Calculated properties

Compound  Symmetry  Case  Functional  Remark  Result
Gd5Ru2O12  C2/m  (11-2) surface  RPBE  -  DFT-RPBE adsorption energy E_ads of H -0.62 eV; CH3 adsorption energy (RPBE) 0.75 eV; relative adsorption energy Ead(H) − Ead(CH3) at the RPBE level -1.37 eV
AuGa  Pnma  (011) surface  RPBE  -  DFT-RPBE adsorption energy E_ads of H 0.17 eV
(001) Ca5Zn3 surface  I4/mcm  -  RPBE  -  DFT-RPBE adsorption energy E_ads of H -0.42 eV
(11-21) CaPdPb surface  P-62m  -  RPBE  -  DFT-RPBE adsorption energy E_ads of H -0.20 eV; CO adsorption energy (RPBE) -0.87 eV; relative adsorption energy Ead(H) − Ead(CO) at the RPBE level 0.67 eV
alpha-Ta2C  P-3m1  (01-11) surface  RPBE  -  DFT-RPBE adsorption energy E_ads of H -1.24 eV; OH adsorption energy (RPBE) -1.705 eV; relative adsorption energy Ead(H) − Ead(OH) at the RPBE level 0.47 eV
(001) Nb2S surface  C2/m  slab: large  RPBE  -  DFT-RPBE adsorption energy E_ads of H -0.12 eV
(010) Rb3Tl3Bi2 surface  Cmcm  -  RPBE  relaxed again to a c axis 6% longer than its try's  DFT-RPBE adsorption energy E_ads of H 0.34 eV
Hf6N5  C2/m  -  RPBE  -  DFT-RPBE adsorption energy E_ads of H -0.271 eV
(10-10) 6H-perovskite Ba3MgRu2O9 surface  -  -  RPBE  -  DFT-RPBE adsorption energy E_ads of H -0.63 eV; CH3 adsorption energy (RPBE) 0.72 eV; relative adsorption energy Ead(H) − Ead(CH3) at the RPBE level -1.35 eV
Ba3Ti3O8  Cmcm  (001) surface, slab: large  RPBE  -  DFT-RPBE adsorption energy E_ads of H -0.41 eV
(10-1) MnVTe3 surface  P21/m  -  RPBE  -  DFT-RPBE adsorption energy E_ads of H 0.50 eV
(114) K2Pt4As2P surface  I-4m2  slab: large  RPBE  -  DFT-RPBE adsorption energy E_ads of H -0.28 eV; CO adsorption energy (RPBE) -1.157 eV; relative adsorption energy Ead(H) − Ead(CO) at the RPBE level 0.87 eV
(0001) Ti3Al surface  P63/mmc  -  RPBE  -  DFT-RPBE adsorption energy E_ads of H -1.10 eV; OH adsorption energy (RPBE) -2.29 eV; relative adsorption energy Ead(H) − Ead(OH) at the RPBE level 1.19 eV
fluorite-type PtAl2  Fm-3m  (111) surface  RPBE  -  DFT-RPBE adsorption energy E_ads of H -0.08 eV; CO adsorption energy (RPBE) -0.46 eV; relative adsorption energy Ead(H) − Ead(CO) at the RPBE level 0.38 eV
(112) Ti2RhAl surface  I4/mmm  slab: large  RPBE  -  DFT-RPBE adsorption energy E_ads of H -0.67 eV; OH adsorption energy (RPBE) -1.61 eV; relative adsorption energy Ead(H) − Ead(OH) at the RPBE level 0.94 eV
InAsSe  Pnma  (001) surface  RPBE  -  DFT-RPBE adsorption energy E_ads of H 1.01 eV
(01-12) Mn12Ge5 surface  R32  -  RPBE  -  DFT-RPBE adsorption energy E_ads of H -0.63 eV; OH adsorption energy (RPBE) -0.86 eV; relative adsorption energy Ead(H) − Ead(OH) at the RPBE level 0.23 eV
Sc5Rh4Si10  P4/mbm  (221) surface, slab: large  RPBE  -  DFT-RPBE adsorption energy E_ads of H -0.69 eV
Hf2Zn3  Cmcm  -  RPBE  -  DFT-RPBE adsorption energy E_ads of H -0.79 eV
(001) La4Mg surface  I4/mmm  -  RPBE  relaxed again to a volume 10% larger than its try's  DFT-RPBE adsorption energy E_ads of H -0.59 eV
(110) LiMg2Ga surface  Fm-3m  -  RPBE  -  DFT-RPBE adsorption energy E_ads of H -0.29 eV
ZrGa2Al2C4  P-3m1  (0001) surface  RPBE  -  DFT-RPBE adsorption energy E_ads of H -0.15 eV
(001) Hf2Bi surface  I4/mmm  -  RPBE  relaxed again to a volume 8% larger than its try's  DFT-RPBE adsorption energy E_ads of H 0.08 eV; DFT-RPBE adsorption energy E_ads of N -0.40 eV; RPBE adsorption energy difference E_ads(H) − E_ads(N) 0.48 eV
(010) Hf2TiC2 surface  C2/m  -  RPBE  -  DFT-RPBE adsorption energy E_ads of H -0.753 eV